Computed values

Task: estimate the r2SCAN meta-GGA result for CaYNiSe3 (space group C2/m).
Answer: states at Fermi level 0.26 per eV per atom and unenhanced Sommerfeld coefficient 3.72 mJ/(mol K²)

Q: What does r2SCAN meta-GGA give for PuPO (space group Cmcm)?
A: The states at Fermi level is 0.73 per eV per atom and the unenhanced Sommerfeld coefficient is 5.19 mJ/(mol K²).

Q: What does r²SCAN+rVV10 give for Y4CAs (space group C2/c)?
A: The states at Fermi level is 0.46 per eV per atom and the unenhanced Sommerfeld coefficient is 6.48 mJ/(mol K²).

Task: estimate the r2SCAN meta-GGA result for Fe2CeH6 (space group P6/mmm, #191).
Answer: states at Fermi level 0.11 per eV per atom and unenhanced Sommerfeld coefficient 2.25 mJ/(mol K²)

Q: What does r²SCAN+rVV10 give for Tl2AgU2S6 (space group C2/m)?
A: The states at Fermi level is 0.12 per eV per atom and the unenhanced Sommerfeld coefficient is 3.2 mJ/(mol K²).

Task: estimate the r2SCAN meta-GGA result for Ag6PtBa12 (space group R-3, #148).
Answer: states at Fermi level 0.67 per eV per atom and unenhanced Sommerfeld coefficient 29.8 mJ/(mol K²)

Q: What does r²SCAN+rVV10 give for Ba4Te3 (space group R-3m, #166)?
A: The states at Fermi level is 0.26 per eV per atom and the unenhanced Sommerfeld coefficient is 4.34 mJ/(mol K²).

Task: estimate the r²SCAN+rVV10 result for Cs3BaCe2S6 (space group C2/m).
Answer: states at Fermi level 0.90 per eV per atom and unenhanced Sommerfeld coefficient 25.6 mJ/(mol K²)

Task: estimate the DFT (PBEsol) result for Fe5Ge (space group P-3m1, #164).
Answer: states at Fermi level (carriers by spin, majority) 0.35 per eV per atom, electron phonon coupling lambda (carriers by spin, majority) 0.20 and transport electron phonon coupling (carriers by spin, majority) 0.21

Q: What does r²SCAN+rVV10 give for Au2IrBa8 (space group C2/m, #12)?
A: The states at Fermi level is 0.74 per eV per atom and the unenhanced Sommerfeld coefficient is 19.2 mJ/(mol K²).

Q: What does r²SCAN+rVV10 give for Ba4Se3 (space group R-3m, #166)?
A: The states at Fermi level is 0.26 per eV per atom and the unenhanced Sommerfeld coefficient is 4.34 mJ/(mol K²).

Q: What does r2SCAN meta-GGA give for SnRhY4 (space group C2/c, #15)?
A: The states at Fermi level is 0.74 per eV per atom and the unenhanced Sommerfeld coefficient is 10.50 mJ/(mol K²).